Q: What does r2SCAN give for orthorhombic ZrRhSi in Pnma, #62?
A: The plasma energy ħω_p is 3.1 eV, the root-mean-square Fermi velocity is 0.31 ×10⁶ m/s, the spin-summed density of states at the Fermi energy is 0.58 per eV per atom, the electron-phonon coupling strength is 0.58, the transport electron-phonon coupling constant is 0.61 and the energy below which phonons contribute 50% of the transport coupling constant λ_tr is 17 meV.

Q: What does r2SCAN give for tetragonal ZrIn2 in I41/amd, #141?
A: The ħω_p,a is 3.7 eV and the plasma frequency ω_p along c is 3.2 eV.

Q: What does r2SCAN give for rhombohedral Ti5C4O in R-3m, #166?
A: The ħω_p,a is 3.5 eV and the plasma frequency ω_p along c is 4.4 eV.

Q: What does r2SCAN give for cubic Laves phase CaRh2?
A: The plasma energy ħω_p is 4.8 eV, the root-mean-square Fermi velocity is 0.36 ×10⁶ m/s, the ħω_ln is 11 meV, the Allen–Dynes root-mean-square phonon frequency ω_2 is 12 meV, the λ⟨ω²⟩ is 260 meV² and the phonon energy at which the cumulative electron-phonon coupling λ(ω) reaches half its total is 10 meV.

Q: What does r2SCAN give for Th3P4-type La3S4?
A: The plasma energy ħω_p is 2.1 eV, the root-mean-square Fermi velocity is 0.19 ×10⁶ m/s, the ħω_ln is 12 meV, the Allen–Dynes root-mean-square phonon frequency ω_2 is 15 meV, the λ⟨ω²⟩ is 360 meV² and the phonon energy at which the cumulative electron-phonon coupling λ(ω) reaches half its total is 10 meV.

Q: What does PBEsol + SOC give for hexagonal TiOsP in P-62m, #189?
A: The plasma energy ħω_p is 2.7 eV, the root-mean-square Fermi velocity is 0.22 ×10⁶ m/s, the ħω_ln is 13 meV, the Allen–Dynes root-mean-square phonon frequency ω_2 is 19 meV, the λ⟨ω²⟩ is 440 meV² and the phonon energy at which the cumulative electron-phonon coupling λ(ω) reaches half its total is 11 meV.

Task: estimate the r2SCAN result for orthorhombic HfZnGaAl in Pmmm, #47.
Answer: plasma energy ħω_p 6.0 eV, root-mean-square Fermi velocity 1.01 ×10⁶ m/s, spin-summed density of states at the Fermi energy 0.22 per eV per atom, electron-phonon coupling strength 0.21, transport electron-phonon coupling constant 0.23 and energy below which phonons contribute 50% of the transport coupling constant λ_tr 17 meV

Task: estimate the r2SCAN result for LaRu2As2 in I4/mmm.
Answer: plasma energy ħω_p 4.2 eV, root-mean-square Fermi velocity 0.53 ×10⁶ m/s, ħω_ln 5.3 meV, Allen–Dynes root-mean-square phonon frequency ω_2 10 meV, λ⟨ω²⟩ 150 meV² and phonon energy at which the cumulative electron-phonon coupling λ(ω) reaches half its total 4.3 meV